Computed values

Within optB86b-vdW on r2SCAN geometries, vacancy-mediated migration of Mo in iridium monosilicide (Pnma) (on Ir's site, paired with a vacancy of Ir, axes b < a < c) (remark: not checked against measurements; an upper bound; activation energies built on it missed their lab check) is found to have a diffusion barrier along [010] of 2.70 eV, an in-plane (100) migration barrier, upper bound of 2.84 eV, an E_m (3D), upper bound of 3.07 eV and a highest transition-state energy among the impurity hops, referenced to the ground-state impurity–vacancy complex of 2.70 eV. the dissociation of adsorbed RhH(PF3)4 to adsorbed RhH(PF3)3 and PF3 on the Rh(111) surface with CO preadsorbed at a coverage of 5.7 nm⁻² (1.57 nm² cell) was studied in harmonic transition-state theory on optB88-vdW//rev-vdW-DF2 (remark: the same calculation in rev-vdW-DF2 missed its lab check on clean surfaces' barriers; any barrier to entering the layer is left out; may be too fast, as any rise to the separated fragments isn't counted), where its log₁₀ of the reaction probability per gas-surface collision at 300 °C, without blocking by the layer equals 0.0. Within DFT (r2SCAN), Cl hopping between interstitial positions in tungsten (Pm-3n) (at the highest saddle for diffusion in three dimensions, Cl next to 5 W) is found to have a lower vibrational energy ħω of Cl perpendicular to the migration path (host atoms fixed) of 50 meV and a vibrational quantum of Cl for the higher of two modes orthogonal to the reaction coordinate (rigid host) of 72 meV. NH2 adsorbed on Ir(111) precovered with 2.5 Me-amd per nm² (1.61 nm² cell, Me-amd: N,N'-dimethylacetamidinate) was studied in rev-vdW-DF2 (remark: this method missed its lab check on clean surfaces; the clean surface's cell may differ in width), where its change in adsorption energy relative to the clean surface (positive = weaker binding) equals 0.34 eV. Within r2SCAN with HSE06 band edges + a polaron self-interaction correction, a Ca-on-Be substitution (Ca_Be) in wurtzite beryllium oxide (remark: the carriers may be the host's own; the host's gap may be too narrow) is found to have a (0/+1) thermodynamic transition level above the valence band edge of 1.17 eV and a (0/+1) thermodynamic transition level below the conduction band edge of 8.39 eV. Within PBEsol ΔSCF on r2SCAN geometries, an O atom (bonded to 1 Hf at 2.05 Å and 2 W at 2.07 to 2.14 Å; 0.1 Å from the defect's centre; 1.4 Å outside the electrode's outer plane that the polarization points away from) at an O vacancy (1.4 Å outside the electrode's outer plane that the polarization points away from) in a stack of orthorhombic Hf0.5Zr0.5O2 capacitor with W(001) electrodes and 6.0 excess oxygen atoms per nm² (remark: atoms' shifts narrowly missed their lab check; one small model of the interface; the stack has a lower, rebuilt form; atoms move off their sites; the defect has rebonded away from its first site) is found to have an O 1s core-level shift (CLS) referenced to the same atom in the defect-free cell of 0.49 eV, a ΔE_B^initial(O 1s) vs. the same atom without the defect of 0.48 eV and a screening part of the defect-induced O 1s core-level shift (same atom, with vs. without the defect) of 0.01 eV. A Zn atom (bonded to 4 O; to 5 O without the defect; 2.67 Å from the defect) at an O vacancy (charge +2; the missing O was bonded to 2 In, 1 Ga and 1 Zn; nearest metals In at 2.3 Å, In at 2.6 Å, Zn at 2.7 Å, Ga at 2.7 Å and In at 3.4 Å) in a-In–Ga–Zn–O with cation ratio In:Ga:Zn = 2:3:1 was studied in HSE06 on r2SCAN geometries (remark: such values missed their lab check; a learned potential made the glass), where its ⁶⁷Zn quadrupolar coupling constant C_Q equals -27.3 MHz. Mn4 cluster adsorbed on clean InP(110) (unreacted with the surface) was studied in r2SCAN+rVV10 (remark: this method missed its lab check; may include a change of the surface itself; an atom lies within the surface; rests on an intact structure that is metastable against reacting with the surface; its magnetic state differs between methods; the flat form isn't level), where its E(heaped or upright) − E(flat-lying) equals -0.75 eV.